First-principles data

vanadium tungsten nitride VW$_{2}$N$_{3}$ (P-62c) by vdW-DF-cx (remark: doubtful: it includes the strain energy of another functional's geometry) → ΔH$_{mix}$ relative to WN (P-6m2) and VN (P-6m2) -78.35 meV per atom
Y6BiO12 (R-3), -1.5% biaxial strain in the (11-20) plane by DFT (PBEsol) → frequency of the lowest Γ-point optical mode (negative values denote imaginary frequencies) 122.5 cm-1
scandium hafnium telluride Sc$_{2}$HfTe$_{4}$ (Cmmm) by DFT (PBEsol) (remark: without LO-TO splitting) → highest-frequency Γ mode without LO–TO splitting 242 cm-1
RbHg2InSe4 (I222), on the lattice of CsHg2InSe4 by RS-DDH → computed band-gap energy 2.82 eV
SiGe$_{3}$ (R3m), -1.5% biaxial strain in the (0001) plane by rev-vdW-DF2 → atomic volume 22.4 Å³ per atom
Ga2Al2AsBi3 (P3m1) by PET-OMat-S (machine-learned potential) → atomic volume 31.2 Å³ per atom
ZnSnSb2 (I-42d), +2.4% biaxial strain in the (001) plane by r2SCAN meta-GGA (remark: without LO-TO splitting) → highest-frequency Γ mode without LO–TO splitting 189 cm-1
Ta$_{5}$Pd$_{2}$ intermetallic (I4/mmm), +2.4% biaxial strain in the (001) plane by MACE-MPA-0 (machine-learned potential) → frequency of the lowest Γ-point optical mode (negative values denote imaginary frequencies) 55.23 cm-1
ZrNi4Sn (F-43m), on the lattice of ZrNi4Zn by DFT-LDA → computed band-gap energy 0.00 eV
Co$_{4}$Rh intermetallic (I4/m), +2% biaxial strain in the (001) plane, other dimensions held by PBEsol+SOC → density of electronic states g(E) within roughly 0.2 eV on either side of the Fermi level 1.276 states/eV per atom, maximum local spin moment 1.778 Bohr magnetons, largest single-atom μ$_{orb}$ (magnitude) 0.086 Bohr magnetons
Cs$_{2}$MnI$_{5}$Br (I4mm) by r2SCAN meta-GGA → magnetic moment per atom 0.34 μ_B/atom
NiAs-type chromous sulfide, on the lattice of NbS by HSE06 hybrid DFT (remark: doubtful) → frequency of the lowest Γ-point optical mode (negative values denote imaginary frequencies) -698.6 cm-1